Calculated properties

compound; case; functional; remark; result
OH-terminated amorphous SiO₂ (4.1 OH nm⁻²); "C atom (in C4H11O3Si; bonded to 3 H and C; one of 2 alike) of the adsorbed product of the step O-Si(OEt)3* + H2O → O-Si(OH)(OEt)2* + EtOH (earlier: Si(OEt)4 binds at O-H and loses OEt as EtOH), surface concentration Γ = 0.69 nm⁻²"; r2SCAN ΔSCF on r2SCAN+rVV10 geometries; "not checked against measurements; one small patch, and a learned potential made the glass; the surface is metastable, as it has a lower form; the product may have lower forms"; "core-level C 1s binding-energy shift (relative to C bonded to 3 H and C in gaseous Si(OEt)4) 0.08 eV; initial-state part of the C 1s shift (relative to C bonded to 3 H and C in gaseous Si(OEt)4) 0.47 eV; final-state (screening) part of the C 1s shift (relative to C bonded to 3 H and C in gaseous Si(OEt)4) -0.39 eV"
clean NiSi(010) (Pnma setting, b the shortest axis); C atom (bonded to 2 F, and to 2 Si of the surface) of intact adsorbed CF2, surface concentration Γ = 0.89 nm⁻²; PBEsol ΔSCF on r2SCAN+rVV10 geometries; "not checked against measurements; the thin slab distorts; the surface is metastable, as it has a lower form; at best metastable, as a reacted form is lower; a bond of the surface opens"; C 1s chemical shift from carbon bonded to 2 F in the free CF₂ molecule, vacuum-referenced by adding the adsorbate-free surface's work function -6.33 eV
bare monoclinic HfO2(-111); "C atom (in C4H12NSi; bonded to 3 H and C; one of 3 alike) of reacted SiH2(NHtBu)2 (split into C4H12NSi (on Hf and O) and C4H10N (on Hf)), coverage 0.76 per nm²"; r2SCAN ΔSCF on r2SCAN+rVV10 geometries; "not checked against measurements; other products may be lower"; "core-level C 1s binding-energy shift (relative to C bonded to 3 H and C in gaseous SiH2(NHtBu)2) 0.29 eV; initial-state part of the C 1s shift (relative to C bonded to 3 H and C in gaseous SiH2(NHtBu)2) 1.41 eV; final-state (screening) part of the C 1s shift (relative to C bonded to 3 H and C in gaseous SiH2(NHtBu)2) -1.12 eV"
bare α-Al₂O₃ (0001) substrate; "C atom (bonded to 3 H and Si; C-Si 1.86 Å) of intact adsorbed SiMe3(OMe), surface concentration Γ = 0.73 nm⁻²"; HSE06 ΔSCF on r2SCAN+rVV10 geometries; "not checked against measurements; at best metastable, as a reacted form is lower"; core-level C 1s binding-energy shift (relative to C bonded to 3 H and Si in gaseous SiMe3(OMe)) 0.37 eV
bare non-crystalline InGaZnO₄; "C atom (bonded to O and Co; C-O 1.16 Å, C-Co 1.72 Å) of intact adsorbed dicobalt hexacarbonyl tert-butylacetylene, surface concentration Γ = 0.86 nm⁻²"; r2SCAN ΔSCF on r2SCAN+rVV10 geometries; "not checked against measurements; one small patch, and a learned potential made the glass; less sure, as electrons probably drifted into a level that the hole pulls down"; "core-level C 1s binding-energy shift (relative to C bonded to O and Co in gaseous CCTBA) -0.08 eV; final-state (screening) part of the C 1s shift (relative to C bonded to O and Co in gaseous CCTBA) -1.30 eV"
bare W(110) surface; C atom (bonded to H and 2 O, and to W of the surface) of intact adsorbed HCOOH, surface concentration Γ = 0.88 nm⁻²; PBEsol ΔSCF on r2SCAN+rVV10 geometries; not checked against measurements; C 1s binding energy shift vs. gaseous HCOOH (reference C bonded to H and 2 O) after adding the work function of the surface without the adsorbate -4.21 eV
bare Ru(0001) surface; "C atom (bonded to 3 H and N; C-N 1.45 Å; one of 4 alike) of intact adsorbed Sn(NMe2)4, surface concentration Γ = 0.99 nm⁻²"; RPBE ΔSCF on r2SCAN+rVV10 geometries; "not checked against measurements; partly dissociated, with a bond stretched by over 18%; at best metastable, as a reacted form is lower"; C 1s core-electron binding energy shift (ΔCEBE) relative to C attached to 3 H and one N in gaseous TDMASn, corrected by adding the work function of the surface without adsorbates -1.23 eV
pristine RuAl (110) facet; "C atom (in C14H17Ru; bonded to 3 C and Ru; one of 2 alike) of reacted Ru(EtCp)2 (split into C14H17Ru (on Al and Ru) and H (on Ru)), surface concentration Γ = 1.00 nm⁻²"; RPBE ΔSCF on r2SCAN+rVV10 geometries; "not checked against measurements; other products may be lower"; core-level C 1s binding-energy shift (relative to C bonded to 3 C and Ru in gaseous Ru(EtCp)2, after adding the adsorbate-free surface's work function) -0.63 eV
Mo(110)-(2×1)-O (θ = 1/2, 3-fold hollow sites); "C atom (bonded to 2 H and 2 C; C-C 1.51 to 1.52 Å) of intact adsorbed BuSH, surface concentration Γ = 0.89 nm⁻²"; r2SCAN ΔSCF on r2SCAN+rVV10 geometries; "not checked against measurements; at best metastable, as a reacted form is lower"; "core-level C 1s binding-energy shift (relative to C bonded to 2 H and 2 C in gaseous BuSH, 1.52 and 1.53 Å from its heavy neighbours, after adding the adsorbate-free surface's work function) -0.81 eV; initial-state part of the C 1s shift (relative to C bonded to 2 H and 2 C in gaseous BuSH, 1.52 and 1.53 Å from its heavy neighbours, after adding the adsorbate-free surface's work function) 1.36 eV; final-state (screening) part of the C 1s shift (relative to C bonded to 2 H and 2 C in gaseous BuSH, 1.52 and 1.53 Å from its heavy neighbours, after adding the adsorbate-free surface's work function) -2.17 eV"
bare Si(100), with buckled dimers (p(2×2)); "C atom (bonded to 3 H and N; one of 2 alike) of intact adsorbed HNMe2, coverage 0.85 per nm²"; HSE06 ΔSCF on r2SCAN+rVV10 geometries; not checked against measurements; core-level C 1s binding-energy shift (relative to C bonded to 3 H and N in gaseous HNMe2) 0.09 eV
bare CoSi2(111), ending in a Si-Co-Si trilayer; "C atom (in C4F5; bonded to F and 2 C) of reacted hexafluorobutadiene (split into C4F5 (on Co and Si) and F (on Si)), coverage 0.91 per nm²"; r2SCAN ΔSCF on r2SCAN+rVV10 geometries; "not checked against measurements; other products may be lower"; "core-level C 1s binding-energy shift (relative to C bonded to 2 C and F in gaseous C4F6, after adding the adsorbate-free surface's work function) -3.77 eV; initial-state part of the C 1s shift (relative to C bonded to 2 C and F in gaseous C4F6, after adding the adsorbate-free surface's work function) -0.51 eV; final-state (screening) part of the C 1s shift (relative to C bonded to 2 C and F in gaseous C4F6, after adding the adsorbate-free surface's work function) -3.26 eV"
monoclinic ZrO₂; C–H defect pair (C(O)–Hᵢ), charge +1, on the O site with 3 Zr at 2.05 to 2.16 Å, atom: C with 1 H at 1.09 Å, 1 O at 1.50 Å and 3 Zr at 2.20 to 2.83 Å, part of the defect; r2SCAN ΔSCF; "such values missed their lab check; less sure, as charge may have moved towards the hole"; "C 1s core-level binding energy shift relative to interstitial C in charge state +4 -8.51 eV; core-hole screening contribution to the C 1s binding-energy shift with respect to the carbon interstitial with charge +4 -1.01 eV"